Pb6S5Se (P-3m1), (10-10) surface, 3.7 Å film | LAK (remark: doubtful: it includes the strain energy of another functional's geometry) | γ_surf: 0.4 J/m²
GaAlN2 (Pmn21), (100) surface, 6.3 Å film | PBE | ⟨dNN⟩: 1.851 angstrom | film thickness measured between the outermost atomic centers: 4.857 angstrom | closest atom–atom distance: 1.797 angstrom
rock-salt indium(II) selenide (110) (No. 225), 6.3 Å thick layer | LDA (remark: doubtful: it includes the strain energy of another functional's geometry) | γ_surf: 0.5 J/m²
monoclinic Hg₅SeTe₄ (No. 8) | PBEsol | heat of formation: -0.1 eV atom⁻¹
Al8Te3Se3S2 (Pm) | LDA (remark: doubtful: it includes the strain energy of another functional's geometry) | heat of formation: -0.6 eV atom⁻¹
orthorhombic Ca₂AgGa (010) (No. 38), 8.2 Å thick layer | PBEsol | workfunction: 3.1 eV
hexagonal carborundum (SiC) (No. 194), Hᵢ[0] center, 48-site supercell | PBEsol | maximum host-atom displacement: 0.192 angstrom
Ta3CN2 (R32), Ti substituting for Ta, 1 in 12 | LDA (remark: doubtful: it includes the strain energy of another functional's geometry) | ΔE_sub: -0.1 eV
monoclinic Al₃GaP₄ (010) (No. 8), 3.9 Å thick layer | PBE+D3(BJ) | electron affinity: 3.6 eV
orthorhombic Sb₄S₃Se₃ (No. 26), freestanding sheet, 1-layer | MACE-MPA-0+D3(BJ) (machine-learned potential) | heat of formation: -0.2 eV atom⁻¹
TaW₂S₆, freestanding sheet | r2SCAN | heat of formation: -1.0 eV atom⁻¹
InScNP (R3m) | HSEsol | calculated width of the largest electronic gap close to EF: 0.806 eV | calculated energy of the lowest unoccupied state relative to the highest occupied state: 0.806 eV
CoNi2Si6 (Immm), (001) surface, 11.4 Å film | PBE | electronic DOS in a window of about ±0.2 eV centered on the Fermi energy: 0.214 states/eV per atom
indium(III) arsenide (InAs), thin (110)-oriented layer, ~11 Å thick | PBE | calculated direct gap Eg,dir: 0.571 eV
CuZn (R-3m), (10-10) surface, 3.8 Å film | PBEsol | workfunction: 4.4 eV
zinc-blende aluminium nitride (110), 10.8 Å thick layer | PBEsol | calculated band gap Eg: 2.6 eV [experiment: bulk AlN (zincblende, F-43m): band gap = 5.34 eV]
trigonal In₂GaTe₂Se (No. 156), V_In[0] center (next to 6 Te), 24-atom host supercell, chemical potentials taken from the elemental phases | LDA (remark: doubtful: it includes the strain energy of another functional's geometry) | defect formation energy: 0.6 eV
rhombohedral Al₄BiAs₂Sb (112̄0) (No. 160), 4.3 Å thick layer | PBE | VBM depth below vacuum: 5.2 eV
trigonal NaLi₂Cu₃Cl₆ (No. 157) | r2SCAN (remark: doubtful: it includes the strain energy of another functional's geometry) | enthalpy of mixing ΔH_mix from the P3m1 end members LiCuCl₂ and NaCuCl₂: -6.443 meV per atom
BiInSe2Te (R3m), sheet, 3 layers | HSE06 (remark: doubtful) | VBM depth below vacuum: 5.7 eV
alpha-elemental iron (001), 7.0 Å thick layer | PBEsol | ⟨dNN⟩: 2.403 angstrom | film thickness measured between the outermost atomic centers: 5.561 angstrom | closest atom–atom distance: 2.397 angstrom
triclinic Na₃Y₃Se₂S₄ (No. 2) | PBEsol | average electronic part of the relative permittivity: 5.652 | n_avg (long-wavelength limit, mean over directions): 2.377
monoclinic Pb₂GeS₄ (No. 14), V_Ge[0] center, 28-site supercell | HSE06@PBE | calculated width of the largest electronic gap close to EF: 2.259 eV | calculated energy of the lowest unoccupied state relative to the highest occupied state: 2.259 eV [experiment: undoped Pb2GeS4 (α, monoclinic, P21/c): band gap = 2.29 eV]
rhombohedral ZnAl₃C₃ (112̄0) (No. 160), 6.8 Å thick layer | PBEsol | workfunction: 4.9 eV